{"compound": "ordered Mg0.5Zn0.5S(11-20) slab", "space_group": "P3m1", "system": "slab thickness = 9.7 Å", "method": "mBEEF", "CBM depth below vacuum [eV]": 3.07}
{"compound": "tin(II) bromide(0001) slab", "space_group": "P6_3/m", "system": "slab thickness = 8.8 Å", "method": "PET-OMAD-S (machine-learned potential)", "surface energy γ [J/m²]": 0.13}
{"compound": "Cl2 I2 In2 Rb1 Tl1", "space_group": "P2/m", "method": "mBEEF", "V/N [Å³ per atom]": 42.2}
{"compound": "As2 Cd2 Pb1 Sb2 Sn1", "space_group": "P1", "method": "SG4", "N(E) within ~0.4 eV of EF [states/eV per atom]": 0.127, "alloy formation enthalpy from the Cc parent compounds CdSnAsSb and CdPbAsSb [meV/atom]": 0.118}
{"compound": "Pt1 Se4 V1", "system": "W substituting for vanadium (W_V) in a sheet, 1 out of 6", "method": "DFT (PBEsol)", "remark": "doubtful: the moment doesn't fit the electron count, so bands are partly filled on this k-mesh", "total magnetization of the cell [Bohr magnetons]": 2.82, "maximum spin magnetic moment on a single atom [Bohr magnetons]": 0.817}
{"compound": "Ca2 In7 La4 Sn1 Sr2", "space_group": "Cm", "system": "pair in the middle configuration", "method": "DFT (PBEsol)", "N(E) within ~0.4 eV of EF [states/eV per atom]": 0.686, "pair association energy (negative favors association) [eV]": 0.075}
{"compound": "ordered AlP0.75As0.25", "space_group": "Pmm2", "system": "neutral Al-site vacancy (V_Al) (next to 4 P), supercell size: 32 atoms", "method": "hybrid DFT (HSE06)", "theoretical largest gap near EF [eV]": 0.841, "total magnetization of the cell [Bohr magnetons]": 3, "maximum spin magnetic moment on a single atom [Bohr magnetons]": 0.397}
{"compound": "copper indium telluride", "space_group": "I-42d", "system": "Mn substituting for In (Mn_In), doped with 25% manganese", "lab value": "undoped CuInTe2 (chalcopyrite, I-42d): band gap = 0.95 eV (298 K)", "method": "hybrid DFT (HSE06)", "remark": "doubtful: the moment doesn't fit the electron count, so bands are partly filled on this k-mesh", "theoretical largest gap near EF [eV]": 0.801, "theoretical highest occupied to lowest unoccupied eigenvalue gap [eV]": 0.000, "total magnetization of the cell [Bohr magnetons]": 4.25, "maximum spin magnetic moment on a single atom [Bohr magnetons]": 4.441}
{"compound": "F8 Ni2 Pt1(100) slab", "space_group": "C2/m", "system": "slab thickness = 9.2 Å", "method": "HISS", "remark": "not the ground state", "ionization energy [eV]": 9.57}
{"compound": "Au1 Cu1 In4", "space_group": "P4/mmm", "system": "neutral Au-site vacancy (V_Au), supercell size: 24 atoms", "method": "DFT (PBEsol)", "N(E) within ~0.4 eV of EF [states/eV per atom]": 0.357}
{"compound": "N1 Sc1 Ti1", "space_group": "Pnma", "method": "hybrid DFT (HSE06)", "theoretical band gap Eg [eV]": 0.00}
{"compound": "Mg3Zn8Ga", "space_group": "Cm", "system": "neutral B interstitial, 36-atom cell, from the pure elements", "method": "hybrid DFT (HSE06)", "remark": "doubtful: it includes the strain energy of another functional's geometry", "formation enthalpy [eV]": 1.94}
{"compound": "Ca1 Cd1 O7 V2", "space_group": "C2", "method": "HSE06+BSE", "ground-state direct-exciton binding energy [eV]": 1.792, "lowest bright exciton energy [eV]": 3.322, "real part of the complex refractive index at 589 nm with excitonic effects": 2.063}
{"compound": "TaPd5Al4", "space_group": "P4/mmm", "method": "PET-OMat-S (machine-learned potential)", "V/N [Å³ per atom]": 14.9}
{"compound": "Ir1 Mg2 Si2(100) slab", "space_group": "P4/mbm", "system": "slab thickness = 12.4 Å", "method": "HSE12s+SOC", "work function Φ [eV]": 4.13}
{"compound": "Fe1 Pt2(110) slab", "space_group": "I4/mmm", "system": "slab thickness = 9.6 Å", "method": "DFT (r2SCAN)", "magnetic moment per atom [μB/atom]": 1.36}
{"compound": "CsBr3", "space_group": "R-3m", "system": "(11-20) surface, 12.8 Å film", "method": "hybrid DFT (HSE06)", "theoretical band gap Eg [eV]": 3.16}
{"compound": "Zn4SSe2Te", "space_group": "R3m", "system": "(11-20) surface, 8.0 Å film", "method": "MACE-MPA-0 (machine-learned potential)", "surface energy γ [J/m²]": 0.23}
{"compound": "Lu1 Po2 Tl1", "space_group": "R-3m", "method": "DFT (r2SCAN)", "hole effective mass (harmonic mean over directions) [m_e]": 0.163}
{"compound": "Al5 As2 Ga1 P1 Sb3", "space_group": "Cm", "method": "hybrid DFT (HSE06)", "theoretical band gap Eg [eV]": 1.45}
{"compound": "lithium bismuthide", "space_group": "Cmcm", "method": "SevenNet-l3i5 (machine-learned potential)", "V/N [Å³ per atom]": 21.3}
{"compound": "Ag3 Al4 Zn4(100) slab", "space_group": "P-1", "system": "slab thickness = 4.7 Å", "method": "hybrid DFT (HSE06)", "remark": "doubtful: it includes the strain energy of another functional's geometry", "surface energy γ [J/m²]": 0.93}
{"compound": "Au3 P7 Sn1", "space_group": "P2_1/m", "method": "DFT (r2SCAN)", "lattice parameter a [Å]": 6.331, "unit cell dimension b [Å]": 11.06, "unit-cell parameter c [Å]": 6.450}
{"compound": "ordered Ga0.625Al0.375As0.125Sb0.875", "space_group": "Pmm2", "system": "neutral Ga antisite on the Al site (Ga_Al) (site 3 of 3), supercell size: 32 atoms", "method": "DFT (r2SCAN)", "average outward breathing displacement of the defect's nearest neighbours [Å]": 0.000, "max. displacement of host atoms [Å]": 0.009}
{"compound": "C1 Cr3 Ge1", "space_group": "Cmcm", "system": "neutral C antisite on the Ge site (C_Ge), pure-element reservoirs, 30-atom supercell", "method": "DFT (r2SCAN)", "remark": "doubtful", "formation enthalpy [eV]": 1.88}
{"compound": "Al2 Cu4 Sr3(110) slab", "space_group": "C2/m", "system": "slab thickness = 8.0 Å", "method": "PET-OMat-S (machine-learned potential)", "surface energy γ [J/m²]": 0.80}
{"compound": "Be1 Hg3 S1 Te3", "space_group": "Pm", "method": "hybrid DFT (HSE06)", "remark": "doubtful: it includes the strain energy of another functional's geometry", "alloy formation enthalpy from the Amm2 parent compounds BeHg3Te4 and BeHg3S4 [meV/atom]": 26.21}
{"compound": "Ag4 Pt4 Sc3 Y1", "space_group": "Cm", "method": "PET-MAD-S 1.6 (machine-learned potential)", "compression modulus [GPa]": 109}
{"compound": "ordered PbSe0.4Te0.6", "space_group": "I4/mmm", "method": "revTPSS", "remark": "doubtful: it includes the strain energy of another functional's geometry", "ΔEf [eV/atom]": -0.45}
{"compound": "Al7 Au1 La2", "space_group": "P4mm", "method": "HSEsol", "N(E) within ~0.4 eV of EF [states/eV per atom]": 0.301}
{"compound": "ordered Cd0.5Hg0.5Te", "space_group": "P3m1", "system": "Tl substituting for Hg (Tl_Hg), 1 out of 9", "method": "DFT (PBEsol)", "remark": "doubtful", "substitutional energy [eV]": 0.46}
{"compound": "ordered Hf0.5Ti0.5S0.5Se1.5", "system": "neutral Ti antisite on the Hf site (Ti_Hf) in a sheet, supercell size: 36 atoms", "method": "DFT (PBEsol)", "work function Φ [eV]": 5.39}